Simulation summary

compound; space group; case; functional; remark; E_f [eV]
hexagonal Lu5Rh3 intermetallic; P63/mcm; neutral Lu monovacancy (V_Lu) (8-fold site), 32-site supercell, μ_Rh at the Rh-rich limit; HSE06 hybrid DFT; doubtful: it includes the strain energy of another functional's geometry; 0.03
hexagonal Zr5Pb3Sb (zirconium lead antimonide); P63/mcm; neutral Zr-on-Pb antisite (Zr_Pb), vs. pure elements, 36 atoms/cell; GGA-PBEsol; -; 1.80
ZrIn2Ga; P4/mmm; neutral In vacancy, 32-atom cell, from the pure elements; HSE06 hybrid DFT; doubtful: it includes the strain energy of another functional's geometry; 0.71
tetragonal Br5ClCs2Ir; I4mm; neutral Cl-on-Br antisite (Cl_Br) (site 2 of 2), vs. pure elements, 36 atoms/cell; GGA-PBEsol; -; -0.23
cubic Nb2VMo intermetallic; F-43m; neutral vanadium-on-Nb antisite (next to 4 Mo and 4 Nb), vs. pure elements, 32 atoms/cell; PET-OMAD-S (machine-learned potential); -; 0.03
rhombohedral Ni4Ga3Ge (nickel gallium germanide); R3; neutral interstitial N atom (N_i), vs. pure elements, 32 atoms/cell; PET-MAD-S 1.6 (machine-learned potential); -; 2.41
monoclinic ordered HfS1.5Se0.5; Pm; neutral native S interstitial (S_i), vs. pure elements, 24 atoms/cell; r²SCAN+D3(BJ)-ATM; -; 1.40
orthorhombic NiAu5Cu6 intermetallic; Cmmm; neutral Au monovacancy (V_Au) (site 1 of 3), vs. pure elements, 36 atoms/cell; r²SCAN+rVV10+SOC; doubtful: it includes the strain energy of another functional's geometry; 1.35
rhombohedral Al6As6GaP; R3m; neutral native P interstitial (P_i), vs. pure elements, 42 atoms/cell; PBEsol+D3(BJ); doubtful: it includes the strain energy of another functional's geometry; 2.41
orthorhombic AgMnTiS4 (silver manganese titanium sulfide); Imma; neutral native Mn interstitial (Mn_i), vs. pure elements, 28 atoms/cell; r2SCAN meta-GGA; doubtful: it includes the strain energy of another functional's geometry; -0.10
Zr2Pt3PdSi4; P-4m2; neutral Zr interstitial, 40-atom cell, from the pure elements; HSE06 hybrid DFT; doubtful: it includes the strain energy of another functional's geometry; 4.21
trigonal Ca3Cu2Zn2P4 (calcium copper zinc phosphide); P-3m1; neutral Zn-on-Ca antisite (Zn_Ca) (next to 6 Cu and 6 P), vs. pure elements, 33 atoms/cell; r2SCAN meta-GGA; -; 3.54